DFT results

- sinoite (Si₂N₂O), manganese incorporated on the silicon sublattice (Mn_Si), charge -1, spin 2, about C1 symmetry, nucleus: Si with 1 O at 1.62 Å and 3 N at 1.68 to 1.74 Å, 3.01 Å from the atom with the most spin: hybrid DFT (HSE06) (remark: the isotropic part lacks core polarization) isotropic ²⁹Si hyperfine coupling a -6.96 MHz, axial ²⁹Si hyperfine coupling b (A∥ = a + 2b) -0.72 MHz
- 3C-SiC (space group F-43m), Be on Si's site, 3C polytype, charge 0, spin 1, about C2v symmetry, nucleus: Si with 4 C at 1.87 to 1.90 Å, 1.87 Å from the atom with the most spin, mean of 4 alike: PBEsol on HSE06 geometries (remark: the isotropic part lacks core polarization) isotropic ²⁹Si hyperfine coupling a 7.48 MHz, axial ²⁹Si hyperfine coupling b (A∥ = a + 2b) -0.41 MHz
- β-Si₃N₄, silver incorporated on the silicon sublattice (Ag_Si), charge -2, spin 1/2, about Cs symmetry, nucleus: Si with 4 N at 1.65 to 1.76 Å, 3.14 Å from the atom with the most spin, mean of 2 alike: r2SCAN on HSE06 geometries (remark: the isotropic part lacks core polarization) isotropic ²⁹Si hyperfine coupling a 3.12 MHz, axial ²⁹Si hyperfine coupling b (A∥ = a + 2b) -0.84 MHz
- Si-I, pair made of gold at a substitutional site and interstitial iron (Au_Si–Feᵢ), charge -1, spin 2, about Cs symmetry, nucleus: Si with 4 Si at 2.36 Å, 6.05 Å from the atom with the most spin, mean of 2 alike: PBEsol on HSE06 geometries (remark: the ground state is unsure; another electronic state than HSE06's; not a gapped ground state in this method; the isotropic part lacks core polarization) isotropic ²⁹Si hyperfine coupling a -6.58 MHz, axial ²⁹Si hyperfine coupling b (A∥ = a + 2b) -0.45 MHz
- HfSiO₄ (space group I4₁/amd, no. 141), pair made of aluminum incorporated on the silicon sublattice and titanium incorporated on the hafnium sublattice (Al_Si–Ti_Hf), charge 0, spin 1/2, about Cs symmetry, nucleus: Si with 4 O at 1.63 Å, 3.19 Å from the atom with the most spin: PBEsol on HSE06 geometries (remark: the isotropic part lacks core polarization) isotropic ²⁹Si hyperfine coupling a 4.21 MHz, axial ²⁹Si hyperfine coupling b (A∥ = a + 2b) -0.23 MHz
- zinc-blende Si₀.₅Ge₀.₅, iron incorporated on the silicon sublattice (Fe_Si), an ordered alloy, charge 0, spin 2, about C3v symmetry, nucleus: Si with 4 Ge at 2.39 to 2.40 Å, 7.86 Å from the atom with the most spin, mean of 6 alike: DD-PBE0 on HSE06 geometries (remark: the isotropic part lacks core polarization) isotropic ²⁹Si hyperfine coupling a -1.31 MHz, axial ²⁹Si hyperfine coupling b (A∥ = a + 2b) -0.35 MHz
- monoclinic HfO₂, pair made of silicon incorporated on the hafnium sublattice and zirconium incorporated on the hafnium sublattice (Si_Hf–Zr_Hf), charge -1, spin 1/2, about C1 symmetry, nucleus: Si with 3 O at 1.67 to 1.70 Å, part of the defect and with the most spin: DD-PBE0 on HSE06 geometries (remark: the isotropic part lacks core polarization) isotropic ²⁹Si hyperfine coupling a -1737 MHz, axial ²⁹Si hyperfine coupling b (A∥ = a + 2b) -59.7 MHz
- c-BN, pair made of silicon incorporated on the boron sublattice and a nitrogen vacancy (Si_B–V_N), charge +1, spin 1/2, about Cs symmetry, nucleus: Si with 3 N at 1.76 to 1.81 Å, part of the defect, 2.27 Å from the atom with the most spin: hybrid DFT (HSE06) (remark: the isotropic part lacks core polarization) isotropic ²⁹Si hyperfine coupling a 72.0 MHz, axial ²⁹Si hyperfine coupling b (A∥ = a + 2b) -21.5 MHz
- wurtzite AlN (space group P63mc), Hf on Al's site next to Si on Al's site, charge -1, spin 1/2, about Cs symmetry, nucleus: Si with 3 N at 1.85 to 1.87 Å and 1 Hf at 2.58 Å, part of the defect, 2.58 Å from the atom with the most spin: DD-PBE0 on HSE06 geometries (remark: the isotropic part lacks core polarization) isotropic ²⁹Si hyperfine coupling a 125 MHz, axial ²⁹Si hyperfine coupling b (A∥ = a + 2b) -10.8 MHz
- monoclinic ZrO₂, pair made of carbon incorporated on the oxygen sublattice and silicon incorporated on the zirconium sublattice (C_O–Si_Zr), charge +1, spin 1/2, on the O site with 4 Zr at a mean 2.21 Å, about C1 symmetry, nucleus: Si with 3 O at 1.64 to 1.67 Å and 1 C at 1.86 Å, part of the defect, 1.86 Å from the atom with the most spin: r2SCAN on HSE06 geometries (remark: this charge is never the stable one; the isotropic part lacks core polarization) isotropic ²⁹Si hyperfine coupling a 39.6 MHz, axial ²⁹Si hyperfine coupling b (A∥ = a + 2b) -3.41 MHz
- α-quartz SiO2 (space group P3221), Cd on Si's site, charge +2, spin 2, about C2 symmetry, nucleus: Si with 4 O at 1.60 to 1.63 Å, 3.44 Å from the atom with the most spin, mean of 2 alike: r2SCAN on HSE06 geometries (remark: a lower, rearranged state exists; the ground state is unsure; the isotropic part lacks core polarization) isotropic ²⁹Si hyperfine coupling a 1.34 MHz, axial ²⁹Si hyperfine coupling b (A∥ = a + 2b) -0.15 MHz
- theta-Al₂O₃ (space group C2/m, no. 12), pair made of silicon incorporated on the aluminum sublattice and interstitial hydrogen (Si_Al–Hᵢ), charge +1, spin 1/2, on the Al site with 4 O at a mean 1.77 Å, about C1 symmetry, nucleus: Si with 4 O at 1.66 to 1.70 Å, part of the defect, 1.92 Å from the atom with the most spin: r2SCAN on HSE06 geometries (remark: this charge is never the stable one; the isotropic part lacks core polarization) isotropic ²⁹Si hyperfine coupling a -28.5 MHz, axial ²⁹Si hyperfine coupling b (A∥ = a + 2b) -10.3 MHz
- ordered Hf₀.₅Zr₀.₅O₂ (space group Pc, no. 7), pair made of silicon incorporated on the hafnium sublattice and silicon incorporated on the hafnium sublattice (Si_Hf–Si_Hf), polar orthorhombic phase, Hf and Zr in alternate (001) planes, charge -1, spin 1/2, about C1 symmetry, nucleus: Si with 5 O at 1.71 to 1.83 Å, part of the defect, 6.45 Å from the atom with the most spin: hybrid DFT (HSE06) (remark: this charge is never the stable one; the isotropic part lacks core polarization) isotropic ²⁹Si hyperfine coupling a -0.02 MHz, axial ²⁹Si hyperfine coupling b (A∥ = a + 2b) -0.12 MHz